interstitial Si near the interface of HfO2/SiO2 on Si(001), 2.6 Å into the amorphous SiO2 from interface 1, the upper (001) face of Si against SiO2, bonded to 2 O at charge +2, bonded to 1 O + 2 Si at charge -2; HISS (remark: one site in one model; one charge is only metastable; includes a wider rearrangement of the stack; the defect moves or rebonds away from this site; the same calculation in HSE06 missed its lab check); +1/0 trap level above the silicon valence band edge: -0.28 eV
O vacancy with added H near the HfO2/Si(001) interface, a-HfO2, 1.1 Å from interface 1 = upper Si(001) surface in contact with HfO2; HSE (remark: one site in one model; includes a wider rearrangement of the stack; its depth differs with its charge; this method missed its lab check); +1/-1 trap level above the silicon valence band edge: 1.06 eV
Pt on Si's site with added H near the interface of SiO2 on Si(001), 3.6 Å into the Si from interface 1; HSE (remark: one site in one model; not checked against measurements); +1/0 trap level above the silicon valence band edge: 0.22 eV; 0/-1 trap level above the silicon valence band edge: 0.55 eV
N_Si point defect near the Si4O5N2/Si(001) interface, 2.1 Å deep in Si, measured from interface 1; HISS (remark: one site in one model; one charge is only metastable; includes a wider rearrangement of the stack; the same calculation in HSE06 missed its lab check); 0/-1 trap level above the silicon valence band edge: 1.48 eV
Si2N2O/Si(001) interface with a nearby nitrogen vacancy, d = 1.4 Å from interface 1 into a-Si2N2O, local coordination 3 × Si; HISS (remark: one site in one model; one charge is only metastable; includes a wider rearrangement of the stack; the same calculation in HSE06 missed its lab check); +1/-1 trap level above the silicon valence band edge: 1.62 eV
near-interface V_O in a Hf0.5Zr0.5O2/SiO2/Si(001) heterostructure, 0.1 Å into the amorphous SiO2 from interface 2, the first interface of SiO2 with Hf0.5Zr0.5O2, at a site bonded to 1 Hf + 1 Si + 1 Zr; HSE (remark: one site in one model; not converged with the cell's size; this method missed its lab check); +2/+1 trap level above the silicon valence band edge: 0.99 eV; (+2/+1) charge transition level below the CBM of Si: 0.14 eV; +2/+1 trap level above the valence band edge of amorphous SiO2: 4.47 eV; trap level (+2/+1) below EC of a-SiO2: 3.00 eV; +2/+1 trap level above the valence band edge of amorphous Hf0.5Zr0.5O2: 4.09 eV; trap level (+2/+1) below EC of a-Hf0.5Zr0.5O2: 1.22 eV
silicon monovacancy near the interface of Al2O3 with the (001) face of silicon, Al2O3/Si(001) interface 1 at the upper face of the Si, 8.6 Å deep in Si, site with Si coordination number 4; HSE (remark: one site in one model; a nearby site is lower; a lower state of another sort isn't counted; this method missed its lab check); +1/0 trap level above the silicon valence band edge: 0.19 eV; (+1/0) charge transition level below the CBM of Si: 0.94 eV; +1/0 trap level above the valence band edge of amorphous Al2O3: 2.40 eV; trap level (+1/0) below EC of a-Al2O3: 3.04 eV
Si vacancy near the pseudomorphic Si/Si0.75Ge0.25(001) interface, 7.6 angstroms inside the Si0.75Ge0.25 from interface 1, at a site with 1 Ge and 3 Si bonds; HSE (remark: one site in one model; a broken-symmetry spin state; this method missed its lab check); 0/-1 trap level above the silicon valence band edge: 0.72 eV; (0/-1) charge transition level below the CBM of Si: 0.26 eV
near-interface V_O in an Al2O3/SiO2/Si(001) heterostructure, Si(001)/a-SiO2, lower interface (#4), 1.4 Å into the SiO2, bonded to 2 Si; TASK (remark: one site in one model; one charge is only metastable; includes a wider rearrangement of the stack; the same calculation in HSE06 missed its lab check); +2/0 trap level above the silicon valence band edge: -0.65 eV
near-interfacial S_Si defect with H incorporated in Si3N4-on-Si(001), 3.3 Å deep in Si, measured from interface 1; HISS (remark: one site in one model; a metastable level in HSE06; the same calculation in HSE06 missed its lab check); +3/+2 trap level above the silicon valence band edge: 0.33 eV